DFT results

1. zinc-blende GaAs (F-43m), interstitial Rh, in its lowest form at each charge: DFT-HSE06 lowest eigenvalue of the elastic dipole tensor in charge state 0 (positive for lattice expansion) 1.7 eV, middle principal value of the elastic dipole tensor Pij at q = 0 (positive = expands the crystal) 3.7 eV, largest eigenvalue of the defect force-dipole tensor at charge 0 (positive when the defect expands the lattice) 7.4 eV
2. β-gallium(III) oxide, Ca_Ga-V_O complex, CN(Ga site) = 4 O at 1.84 Å on average, CN(O site) = 3 Ga at 1.91 Å on average, total moment 1 μ_B in the +2 charge state and 0 μ_B in the +1 charge state, using the metastable structure of the +1 charge state: DD-r2SCAN + one-dimensional multiphonon theory with HSE06 coupling (remark: the host also self-traps holes; the repulsion is overstated; such values missed their lab check badly, and real capture can be far faster) direct nonradiative multiphonon hole capture cross section at T = 300 K, initial charge state +1 1.9e-19 cm²